[HSE06 hybrid DFT] wurtzite ZnO, nearest-neighbor V_Zn–Cu_Zn pair, charge 0, spin 3/2, about C1 symmetry, nucleus: Zn with 4 O at 1.94 to 2.01 Å, 4.57 Å from the atom with the most spin (remark: sensitive to the k-mesh; the isotropic part lacks core polarization): smallest-magnitude principal value of the ⁶⁷Zn hyperfine tensor = -5.60 MHz, intermediate-magnitude principal value of the ⁶⁷Zn hyperfine tensor = -5.94 MHz, ⁶⁷Zn HFC tensor eigenvalue of greatest magnitude = -7.50 MHz